PBE+D3 predicts that a (001) film of SiO2 (about 7 Å thick, with Se for the outermost O) has an ionization potential of 6.44 eV.
r²SCAN gives Al<sub>2</sub>GaInSb<sub>4</sub>(010) (Cm) (11.0 Å thick film) an ionization potential of 4.89 eV.
GGA-PBEsol gives InN<sub>4</sub>Sc<sub>3</sub>(100) (I4/mmm) (6.8 Å thick film) an ionization potential of 4.03 eV.
GGA-PBEsol predicts that KLiNb<sub>2</sub>Se<sub>4</sub>(11-20) (P-3m1) (7.0 Å thick film) has an ionization potential of 3.32 eV.
WC gives As<sub>5</sub>Ga<sub>4</sub>In(100) (Imm2) (4.1 Å thick film) an ionization potential of 5.26 eV.
GGA-PBE gives rock-salt AlN(110) (12.9 Å thick film) an ionization potential of 4.57 eV. Experiment gives AlN (P63mc) an ionisation energy of 9.5 eV (air-exposed epitaxial film, unchanged after sputter and anneal, synchrotron ARUPS).
optB88-vdW gives a two-dimensional (2D) nanosheet of BN (Fmm2) (4-layer) an ionization potential of 5.95 eV.
PBE+D3 predicts that BiCuOTe(100) (P4/nmm) (8.0 Å thick film) has an ionization potential of 3.83 eV.
PBEsol+D3 predicts that a two-dimensional (2D) nanosheet of alpha-Cl<sub>2</sub>Mg (R-3m) (3-layer) has an ionization potential of 8.39 eV.
PBE+D3 predicts that the (11-20) surface of LaLuO3 (P3m1) (7.5 Å film) has an ionization potential of 4.01 eV.
GGA-PBE predicts that the (110) surface of MgO (F-43m) (9.8 Å film) has an ionization potential of 5.52 eV. Measurements on MgO (Fm-3m) find an ionisation energy of 6.7 eV (MIES).
GGA-PBE gives AuInSe<sub>2</sub>(11-20) (R3m) (4.3 Å thick film) an ionization potential of 5.47 eV.
HSE06@PBE predicts that a two-dimensional (2D) nanosheet of CdCl<sub>2</sub> has an ionization potential of 8.89 eV.
LDA gives B1 MgTe(001) (17.9 Å thick film) an ionization potential of 5.10 eV.
GGA-PBEsol predicts that hexagonal Cl<sub>3</sub>La(0001) (P6<sub>3</sub>/m) (6.5 Å thick film) has an ionization potential of 6.78 eV.
WC predicts that a two-dimensional (2D) nanosheet of MoS<sub>2</sub> has an ionization potential of 6.03 eV.
r²SCAN predicts that the (110) surface of CaHF (F-43m) (11.5 Å film) has an ionization potential of 5.09 eV.
GGA-PBE gives HgPb<sub>3</sub>SeTe<sub>3</sub>(010) (Amm2) (18.2 Å thick film) an ionization potential of 4.48 eV.
HSE06@PBE predicts that a sheet of BiSbSe2Te (R3m) (3 layers) has an ionization potential of 5.41 eV.
SCAN gives the (010) surface of TiO2-II (Pbcn) (8.4 Å film) an ionization potential of 7.49 eV. Experiment gives TiO2 (phase not stated) an ionisation energy of 7.3 eV.
PBE0@PBE predicts that the (11-20) surface of NaTaO3 (R3c) (8.2 Å film) has an ionization potential of 8.10 eV.
SCAN predicts that Cd<sub>3</sub>Se<sub>4</sub>TeZn<sub>2</sub>(010) (Cm) (6.5 Å thick film) has an ionization potential of 5.83 eV.
HSE06@PBE predicts that AsIn<sub>3</sub>P<sub>2</sub>(11-20) (P3m1) (6.4 Å thick film) has an ionization potential of 5.50 eV.
GGA-PBEsol predicts that the (11-20) surface of MoSi3C4 (P3m1) (6.2 Å film) has an ionization potential of 4.73 eV.
HSE06@PBE predicts that the (001) surface of GeSnO4 (P21/c) (5.1 Å film) has an ionization potential of 8.77 eV.
GGA-PBEsol predicts that Sb<sub>4</sub>SeTe<sub>5</sub>(010) (C2/m) (4.2 Å thick film) has an ionization potential of 4.84 eV.
rev-vdW-DF2 predicts that the (11-20) surface of WSiC2 (R3m) (6.2 Å film) has an ionization potential of 4.84 eV.
GGA-PBE gives the (11-20) surface of Cs2HF (R-3m) (8.8 Å film) an ionization potential of 3.08 eV.
HSE06 predicts that the (11-20) surface of Cs2TiCl3Br3 (R3m) (3.7 Å film) has an ionization potential of 7.26 eV.
GGA-PBEsol predicts that tetragonal HfO<sub>3</sub>Sr(100) (11.4 Å thick film) has an ionization potential of 6.10 eV.
LDA gives a two-dimensional (2D) nanosheet of GeSe<sub>2</sub>Sn (P2<sub>1</sub>/m) (2-layer) an ionization potential of 5.01 eV.
PBE+D3(BJ) predicts that a two-dimensional (2D) nanosheet of GeSe<sub>6</sub>Sn<sub>2</sub> (C2/m) (3-layer) has an ionization potential of 5.76 eV.